Computed values

| Compound | Case | Theory | Remark | Result |
|---|---|---|---|---|
| SiO2(101) (α-cristobalite, 4.9 single silanols/nm²) | band of the bend of OH bonded to Si (mixed with the Si-O stretch of OH bonded to Si; motion of the slab's own bonds; 4 modes per cell) at the reacting site before the step O-H* + SiMe2(NMe2)2 → O-SiMe(NMe2)2* + CH4, cell area 1.6 nm² | PBEsol | not checked against measurements; rough, from few k-points | IR intensity per cell summed over both in-plane directions 310 km/mol |
| β-Si3N4(0001) covered with NH2 (6.0 nm⁻²) and NH (6.0 nm⁻²) | band of the symmetric C-H stretch of CH3 bonded to N (one mode per cell) at the reacting site after the step N-H* + SiMe2(NMe2)2 → N-SiMe(NMe2)2* + CH4, cell area 1.5 nm² | PBEsol | not checked against measurements; the product may have lower forms | infrared band strength per cell for out-of-plane polarisation 31 km/mol |
| otherwise hydrogen-terminated Si(110) surface | band of the rock of SiH2 bonded to Cl and Si (mixed with the motion of the slab's own bonds; Si-Cl stretch of Cl bonded to Si; one mode per cell) at the reacting site after the step SiH2Cl2(g) → SiH2Cl* + Cl* (at two bonded surface atoms (bare Si and bare Si)), cell area 1.3 nm² | PBEsol | not checked against measurements; the product may have lower forms | infrared band strength per cell for out-of-plane polarisation 0.4 km/mol |
| OH-covered monoclinic HfO2(-111) (2.3 terminal OH nm⁻², 2.3 bridging OH nm⁻²) | band of the skeletal bend at C bonded to Mo and O (mixed with the skeletal bend at Mo bonded to five C and O; skeletal bend at O bonded to C and Hf; the 3rd highest in wavenumber of 3 such; 4 modes per cell) at the reacting site after the step Mo(CO)6 → Mo(CO)5* + CO, cell area 1.3 nm² | PBEsol | not checked against measurements; the product may have lower forms | infrared band strength per cell for out-of-plane polarisation 2.2 km/mol |